Computed values

Crystal	System	Theory	Remark	Total Bader charge summed over the adsorbate atoms, net of nuclear charge [e]	Change in vacuum level on adsorption [eV]
BMe3 adsorbed on bare Si(100), with buckled dimers (p(2×2))	associative (non-dissociative) adsorption at 0.85 nm⁻²	r2SCAN+rVV10	at best metastable, as a reacted form is lower in r2SCAN+rVV10	-0.29	0.33